Computed values

Q: What does HSE06 give for V3Mo5 (space group P4/mmm)?
A: The wavenumber of the lowest-lying optical phonon at the Brillouin zone centre (negative if imaginary) is 61.70 1/cm.

Task: estimate the rVV10 result for Hf4ZrS9Te (space group P3m1) (+3% [11-20] uniaxial strain, lateral dimensions fixed).
Answer: wavenumber of the lowest-lying optical phonon at the Brillouin zone centre (negative if imaginary) 11.68 1/cm

Task: estimate the r²SCAN result for Sc2O2S (scandium oxysulfide) (space group P-3m1).
Answer: wavenumber of the lowest-lying optical phonon at the Brillouin zone centre (negative if imaginary) 196.6 1/cm, direction-averaged lattice contribution to the thermal conductivity at room temperature 15.29 W/(m K), lattice thermal conductivity perpendicular to the c axis at room temperature 16.95 W/(m K), κph ∥ c at room temperature 11.97 W/(m K) and average κL at room temperature (isotopically pure) 15.43 W/(m K)

Q: What does PBEsol give for In4NAs3 (space group Amm2)?
A: The wavenumber of the lowest-lying optical phonon at the Brillouin zone centre (negative if imaginary) is 34.94 1/cm.

Task: estimate the vdW-DF-C09 result for Ba3AlO (space group Pm-3m).
Answer: wavenumber of the lowest-lying optical phonon at the Brillouin zone centre (negative if imaginary) 34.89 1/cm

Task: estimate the PBEsol result for K2SnHfSe4 (space group P2/m) (+3.38% [100]/[010] shear strain).
Answer: wavenumber of the lowest-lying optical phonon at the Brillouin zone centre (negative if imaginary) 54.97 1/cm

Task: estimate the vdW-DF-cx result for VRu2Si (space group Fm-3m) (remark: not the ground state).
Answer: wavenumber of the lowest-lying optical phonon at the Brillouin zone centre (negative if imaginary) 228.1 1/cm

Task: estimate the MACE-MPA-0 (machine-learned potential) result for Al3BN2Sb2 (space group P3m1).
Answer: wavenumber of the lowest-lying optical phonon at the Brillouin zone centre (negative if imaginary) 25.90 1/cm

Q: What does r2SCAN+D3(BJ)-ATM give for BeCd2Se3 (space group P3m1)?
A: The wavenumber of the lowest-lying optical phonon at the Brillouin zone centre (negative if imaginary) is 21.43 1/cm, the mean electronic dielectric constant ε∞ is 6.250 and the orientationally averaged refractive index in the long-wavelength limit is 2.500.

Q: What does HISS give for Hf2AgIn (space group P4/mmm)?
A: The wavenumber of the lowest-lying optical phonon at the Brillouin zone centre (negative if imaginary) is 79.32 1/cm.

Task: estimate the PBEsol result for CeTeH (space group P63/mmc).
Answer: wavenumber of the lowest-lying optical phonon at the Brillouin zone centre (negative if imaginary) 95.32 1/cm

Task: estimate the PET-OMAD-S (machine-learned potential) result for wolframite-type magnesium tungstate.
Answer: wavenumber of the lowest-lying optical phonon at the Brillouin zone centre (negative if imaginary) 96.97 1/cm

Task: estimate the r²SCAN result for Rb2PdF3Cl (space group Amm2).
Answer: wavenumber of the lowest-lying optical phonon at the Brillouin zone centre (negative if imaginary) 69.05 1/cm, mean electronic dielectric constant ε∞ 2.430 and orientationally averaged refractive index in the long-wavelength limit 1.559

Task: estimate the r²SCAN result for YZrAs2 (space group R-3m).
Answer: wavenumber of the lowest-lying optical phonon at the Brillouin zone centre (negative if imaginary) 133.8 1/cm

Task: estimate the r²SCAN result for BaTa2O6 (barium metatantalate) (space group C2/m).
Answer: wavenumber of the lowest-lying optical phonon at the Brillouin zone centre (negative if imaginary) 79.54 1/cm, direction-averaged lattice contribution to the thermal conductivity at room temperature 4.910 W/(m K) and average κL at room temperature (isotopically pure) 4.919 W/(m K)

Task: estimate the PET-OMAD-S (machine-learned potential) result for Ba2SrAs2 (space group P-3m1).
Answer: wavenumber of the lowest-lying optical phonon at the Brillouin zone centre (negative if imaginary) 66.91 1/cm